At the r²SCAN+rVV10 level, the etch step (*O)3HfF + HF(g) → (*O)2HfF2···*OH (HF adding across the Hf-O back bond; Hf in place of the reacting Si atom) on hydroxylated (101) face of α-cristobalite (SiO2) bearing 4.9 Q³ silanols per nm² (computational cell spanning 1.63 nm² in the surface plane) (remark: charges from the smooth valence density) shows a total Bader charge of the gas-derived atoms at the transition state of -0.04 e and a Σq_Bader (gas-derived atoms, products adsorbed) of -0.03 e.